Formula, Case, Theory, Remark, Result
"Ge(100)-(2×1), with one H on each dimer atom", "reaction Ge-H* + Hf(NMe2)4 → Ge-Hf(NMe2)3* + HNMe2 (Hf(NMe2)4 = tetrakis(dimethylamido)hafnium), 1.28 nm² cell", rev-vdW-DF2//r²SCAN+rVV10, r2SCAN+rVV10 missed its lab check on barriers, reaction barrier from the adsorbed state 0.21 eV; energy of the transition state with respect to the separated reactants -0.39 eV
clean (0001) facet of Ru, "tetrakis(dimethylamido)hafnium adsorbed on a full inhibitor layer of p-toluidine (bound by toluidine → C7H8N* + ½ H2; 1.9 per nm²), less one molecule per cell,, 1.57 nm² cell", optB88-vdW//r²SCAN+rVV10, not checked against measurements, molecular adsorption energy (negative if bound) -1.92 eV
clean (110) facet of W, "reaction Hf(NMe2)4 → Hf(NMe2)3* + NMe2* (Hf(NMe2)4 = tetrakis(dimethylamido)hafnium) at a full inhibitor layer of butyltrihydroxysilane (bound by Si(nBu)(OH)3 → SiC4H11O3* + ½ H2; 5.4 per nm²), less one molecule per cell,, 1.48 nm² cell", optB88-vdW//r²SCAN+rVV10, "not checked against measurements; from a constrained structure, not a true saddle; the inhibitors move aside, over an unknown barrier; the reference layer relaxed to a lower form", "energy of the transition state with respect to the separated reactants 4.88 eV; reaction barrier from the adsorbed state 5.71 eV; shift of the transition-state energy by the inhibitor, inhibited less uninhibited surface, each at its best site 7.84 eV"
clean TiN(100), "Co(CO)3(NO) adsorbed on a full inhibitor layer of butanethiol (bound by BuSH → C4H9S* + ½ H2; 5.6 per nm²), 1.78 nm² cell", rev-vdW-DF2//r²SCAN+rVV10, not checked against measurements; its electronic state is in doubt; the reference layer relaxed to a lower form, molecular adsorption energy (negative if bound) -0.23 eV
"bare cubic TaN(100), distorted", "reaction MoO2Cl2 → MoO2Cl* + Cl* at a full inhibitor layer of (dimethylamino)trimethylsilane (bound by SiMe3(NMe2) → SiC5H14N* + ½ H2; 1.9 per nm²), 1.54 nm² cell, gas at 10 Pa", transition-state theory on r²SCAN+rVV10, "not checked against measurements; an unconfirmed saddle; its electronic state is in doubt; the ideal slab's distortion is peculiar to this cell; the product can fall back, so it assumes a further step that takes 1 s; with estimated vibrations", "base-10 logarithm of the per-site net rate in s⁻¹ at 250 °C, assuming no competing reactions 3.7; base-10 logarithm of the per-site net rate in s⁻¹ at 400 °C, assuming no competing reactions 3.1; base-10 logarithm of the per-site net rate in s⁻¹ at 550 °C, assuming no competing reactions 2.7"
2×1 reconstruction of Si(100) with one NH2 and one H coadsorbed on each dimer and NH2 at the same end of every dimer in a row, "reaction N-H* + HfCl4 → N-HfCl3* + HCl at a full inhibitor layer of butanethiol (bound by BuSH + NH2* → C4H9S* + NH3; 3.4 per nm²), less one molecule per cell,, 1.18 nm² cell, gas at 10 Pa", transition-state theory on HSE06-D3(BJ)//r²SCAN+rVV10, not checked against measurements; with estimated vibrations, E_A (Arrhenius) for volatile product desorption at 250 °C 0.26 eV; log10 of the first-order rate constant for desorption of the gaseous product in s⁻¹ at 250 °C 12.0
bare Cu(111), "reaction [C4H7O2]* + HfCl4 → Cl* + [C4H7O2]HfCl3* at a full inhibitor layer of butanoic acid (bound by nPrCOOH → C4H7O2* + ½ H2; 6.1 per nm²), 1.48 nm² cell", r²SCAN+rVV10, -, net Bader charge of the reacting Cu atom at the TS 0.16 e; net Bader charge of the reacting O atom at the TS -1.29 e; net Bader charge of the reacting Hf atom at the TS 2.58 e; net Bader charge of the reacting Cl atom at the TS -0.64 e
a-Si3N4 slab terminated by NH2 (4.3 nm⁻²) and NH (4.3 nm⁻²), "tricarbonyl(trimethylenemethane)ruthenium adsorbed on a full inhibitor layer of pinacolborane (bound by HBpin + H* → BC6H12O2* + H2; 1.7 per nm²), less one molecule per cell,, 1.16 nm² cell, gas at 10 Pa", transition-state theory on r²SCAN+rVV10, not checked against measurements; one patch of a glass that a learned potential made; the slab has a lower form; with estimated vibrations, "log10 of the equilibrium site occupancy (fraction of sites) by the intact molecule at 250 °C, neglecting reactions -6.8"
OH-terminated amorphous HfO2 (6.7 OH nm⁻²), "HfCl4 adsorbed on a full inhibitor layer of 1-hexyne (bound by BuCCH + OH* → C6H9* + H2O; 5.0 per nm²), 1.19 nm² cell", transition-state theory on r²SCAN+rVV10, not checked against measurements; one patch of a glass that a learned potential made; with estimated vibrations, base-10 logarithm of the Arrhenius A factor for non-dissociative desorption in s⁻¹ at 250 °C 16.5
OH-terminated amorphous SiO2 (4.1 OH nm⁻²), "reaction O-H* + AlH3(NMe3) → O-AlH2(NMe3)* + H2 (AlH3(NMe3) = trihydrido(trimethylamine)aluminium), 1.45 nm² cell, gas at 10 Pa", transition-state theory on HSE06-D3(BJ)//r²SCAN+rVV10, not checked against measurements; one patch of a glass that a learned potential made; the slab has a lower form, log10 of the first-order rate constant for desorption of the gaseous product in s⁻¹ at 250 °C 12.6
"amorphous MoO3, OH coverage 4.1 nm⁻² (native MoOx model)", "MoO2Cl2 adsorbed on a full inhibitor layer of bis(dimethylamino)dimethylsilane (bound by SiMe2(NMe2)2 + H* → SiC4H12N* + C2H7N; 2.0 per nm²), 1.46 nm² cell", r²SCAN+rVV10, not checked against measurements; one patch of a glass that a learned potential made, molecular adsorption energy (negative if bound) -0.77 eV
"Mo(110), with half a layer of O in threefold hollows (2×1)", "reaction [C4H9S]* + MoCl5 → Cl* + [C4H9S]MoCl4 at a full inhibitor layer of butanethiol (bound by BuSH → C4H9S* + ½ H2; 5.0 per nm²), 1.82 nm² cell, gas at 10 Pa", transition-state theory on r²SCAN+rVV10, "not checked against measurements; an unconfirmed saddle; each molecule is taken to wait as the bound ion; the adsorbed precursor is ionized, so this holds only at about one per cell; with estimated vibrations", "activation energy for reaction out of the adsorbed state from the Arrhenius equation at 400 °C 1.34 eV; log10(ν / s⁻¹) of the reaction out of the adsorbed state at 400 °C 12.3; log10 k_fwd (k_fwd in s⁻¹, adsorbed reactant) at 400 °C 2.3"
hydroxylated monoclinic ZrO2 (-111) surface with a bridging OH density of 4.5 nm⁻², "reaction O-H* + Ru(cymene)(chd) → O-Ru(cymene)(chd·H)* (Ru(cymene)(chd) = (1,3-cyclohexadiene)(p-cymene)ruthenium), 1.33 nm² cell", r²SCAN+rVV10, not checked against measurements, ΔE_rxn (separated reactants → adsorbed products) -0.26 eV
"Cu2O(100) with bridging OH at an areal density of 5.6/nm², standing in for copper's native oxide", "reaction O-H* + hexyne → O-(hexyne·H)* (with one of the surface's O pulled off it and onto the C; hexyne = 3-hexyne), 1.43 nm² cell", HSE06-D3(BJ)//r²SCAN+rVV10, r2SCAN+rVV10 missed its lab check on barriers; a lower path may exist, reaction barrier from the adsorbed state 1.98 eV; energy of the transition state with respect to the separated reactants 1.14 eV